Simulation summary

r²SCAN run on Sn5Cr3Y2 in Amm2 (remark: the magnetic order is undecided) finished: net magnetic moment = 0.36 μB/atom
r²SCAN run on Cs2SbBr6 in Fm-3m, (211) surface plane finished: surface energy = 0.14 J/m2
G0W0 with the Bethe-Salpeter equation (from r2SCAN) run on KTlBr4 in I41/a finished: calculated optical gap by G0W0 and the Bethe-Salpeter equation = 3.04 eV, energy of the lowest direct exciton by G0W0 and the Bethe-Salpeter equation = 3.04 eV, calculated binding energy of the exciton that the optical gap counts = 0.78 eV
r2SCAN+rVV10 run on Cu3BiO4 in P2/m finished: net magnetic moment = 0.00 μB/atom
r²SCAN run on LiTiO2 in Imma finished: shear modulus = 119 GPa, Young's modulus = 292 GPa
r²SCAN run on RuCu2O5 in P-1 finished: largest atomic moment = 1.03 μB, magnetisation = 0.00 T, size of the spin polarisation at Fermi level = 100 %
r2SCAN+rVV10 run on Mn7As3 in C2/m finished: volume = 14.7 Å³/atom
PBEsol+DMFT at 600 K run on RuOs2O6 in Pnnm finished: magnetic ions' share of the states at the poorer edge of the gap by DMFT, taken as 0 if there is no gap or a wide band sets it = 0.00 %, quasiparticle weight by DMFT = 0.94
r²SCAN run on Al5Ni8Mn3 in Pm-3m finished: formation energy = -0.53 eV/atom
r2SCAN+rVV10 run on NiCoMnMo4B7N7Se2S6Cl6 in P3 finished: net magnetic moment = 0.00 μB/atom
rev-vdW-DF2 run on Co3MnSc2 in P63/mmc finished: volume = 13.3 Å³/atom
r²SCAN run on Be3WN4 in Pmn21 finished: shear modulus = 116 GPa, Young's modulus = 290 GPa
r²SCAN run on TiN, (100) surface plane finished: work function = 2.74 eV; vs observed: TiN (Fm-3m): work function 4.7 eV
r2SCAN+U run on NiPd2O5 in C2/m finished: largest atomic moment = 1.68 μB, magnetisation = 0.00 T, lead of parallel spins over the best other order = -20 meV per magnetic atom
r²SCAN run on NiZrP2 in P4/nmm finished: volume = 14.5 Å³/atom
the RPA on formation and cohesion (on r2SCAN's orbitals) run on Mo2B2O9 in P21/c finished: formation energy by the RPA = -2.11 eV per atom, cohesive energy by the RPA = 5.64 eV per atom
r²SCAN run on Sc3LuO6 in R-3m finished: formation energy = -3.64 eV/atom
HSE run on Rb2SnIrO6 in Fm-3m finished: net magnetic moment = 0.00 μB/atom
r²SCAN run on CuNi3 in P63/mmc finished: net magnetic moment = 0.43 μB/atom
diffusion Monte Carlo on cohesion (with LDA's fixed nodes, against r2SCAN+rVV10) run on uzonite (As4S5) finished: correction by diffusion Monte Carlo to the cohesive energy = -0.21 eV per atom
r2SCAN+U run on Ti2Si2O7 in P21/c finished: formation energy = -3.15 eV/atom
r2SCAN+U+rVV10 run on Cu3Fe3Sc5CrO15 in P31m finished: largest atomic moment = 3.77 μB, magnetisation = 0.00 T, lead of parallel spins over the best other order = -189 meV per magnetic atom
r²SCAN run on ThC in C2/m, (10-1) surface plane finished: surface energy = 0.95 J/m2
r²SCAN run on Bi2O3 in P32 finished: net magnetic moment = 0.00 μB/atom